Simulation summary

Y6PdZn5 (Immm) by r2SCAN -> mean Bader basin volume (Y) 17.2 Å³, mean Bader basin volume (Pd) 30.8 Å³, mean Bader basin volume (Zn) 26.9 Å³
tetragonal Eu2OP2Sr2 (I4/mmm, no. 139) by r2SCAN+rVV10 -> nearest neighbours (Eu–O) 2.36 Å, nearest neighbours (Sr–O) 2.75 Å, nearest neighbours (Sr–P) 3.06 Å
hexagonal potassium chromium sulfide (KCr3S3) (P6_3/m, no. 176) by r2SCAN -> electron mass (in the ab plane) 10 m_e, electron mass (along c) 0.47 m_e
hexagonal La3RhPd2Sn3 intermetallic (P-62m, no. 189) by r2SCAN -> electrons per atom (filled shells, La 5d) 2.1, band centre from the Fermi level (filled shells, La 5d) -2.29 eV, electrons per atom (filled shells, La 4f) 0.2, band centre from the Fermi level (filled shells, La 4f) -1.73 eV, electrons per atom (filled shells, Rh 4d) 8.4, band centre from the Fermi level (filled shells, Rh 4d) -2.28 eV
monoclinic sodium cadmium platinum oxide (Na3Cd2PtO6) (C2/m, no. 12) by HSE06 -> computed gap of one spin 3.77 eV
cubic GaMo4Se8 by r2SCAN -> mean Bader basin volume (Ga) 14.7 Å³, mean Bader basin volume (Mo) 14.2 Å³, mean Bader basin volume (Se) 24.7 Å³
monoclinic calcium indium bismuth arsenide (Ca2InBiAs) (P2_1/m, no. 11) by r2SCAN+rVV10 -> band centre from the Fermi level (filled shells, Bi 6p) -2.49 eV, electrons per atom (filled shells, As 4s) 1.7, band centre from the Fermi level (filled shells, As 4s) -11.09 eV, electrons per atom (filled shells, As 4p) 4.6, band centre from the Fermi level (filled shells, As 4p) -2.82 eV
monoclinic Cl4Cs2S2U (C2/m, no. 12) by r2SCAN+rVV10 -> volume 30.9 Å³ per atom
tetragonal Sc2ZrGa intermetallic (P4/mmm, no. 123) by r2SCAN -> states at the Fermi level per eV per atom of its element (Sc 3d) 0.88, states at the Fermi level per eV per atom of its element (Zr 4d) 1.02, states at the Fermi level per eV per atom of its element (Ga 4s) 0.017, states at the Fermi level per eV per atom of its element (Ga 4p) 0.24
orthorhombic Sc3RhCu intermetallic (Cmcm, no. 63) by r2SCAN -> resistivity times mean free path along worst axis 17.9 ×10⁻¹⁶ Ω m²
orthorhombic rubidium lithium gadolinium sulfide (RbLiGd2S4) (Cmcm, no. 63) by r2SCAN -> nearest neighbours (Li–S) 2.37 Å, nearest neighbours (Gd–S) 2.75 Å, nearest neighbours (Rb–S) 3.28 Å
GaOF (P41212) by r2SCAN+SOC -> valence spin splitting 0.00 meV, conduction spin splitting 0.00 meV
rhombohedral silver bismuth rhodium oxide (AgBi2RhO6) (R3, no. 146) by r2SCAN shifted to the HSE06 gap -> refractive index at 589 nm (across c) 2.00, refractive index at 589 nm (along c) 2.44
Hf2Mn2Ga (P4/mbm) by r2SCAN -> sizes of spin moments (with spin-orbit coupling, Hf) 0.25 μB, sizes of spin moments (with spin-orbit coupling, Mn) 3.04 μB, net spin moment (with spin-orbit coupling) 5.19 μB per formula unit
VP2O7 (P21/c) by r2SCAN+U -> site moments (V) 0.81 μB
Hf2SnB (R-3m) by r2SCAN -> field gradient Vzz (Hf) 8.36 ×10²¹ V/m², field gradient's asymmetry (Hf) 0.00, quadrupole coupling size (Hf) 681 MHz, highest NQR line (Hf) 146 MHz, field gradient Vzz (Sn) -33.3 ×10²¹ V/m², field gradient's asymmetry (Sn) 0.00